{"formula": "α-quartz O2Si", "sg": "No. 154", "case": "silver interstitial defect (Ag_i), net spin moment: 0 μB for charge +1, 1 μB for charge 0", "xc": "HSE06", "remark": "one charge is never the lowest (negative U); one vibration describes it poorly; from an extrapolated curve; such values missed their lab check", "Huang Rhys factor (charge 0, from the geometry of charge +1)": 78}